Formula, Space group, Case, Method, (2+/+) charge transition level above the VBM [eV], (2+/+) charge transition level below the CBM [eV], (+/0) charge transition level above the VBM [eV], (+/0) charge transition level below the CBM [eV]
Ca4Si2O7F2, P21/c, "Mn on Ca's site, site 4e at 0.03 0.08 0.32", r²SCAN with HSE06 band edges, 1.11, 5.34, 2.42, 4.03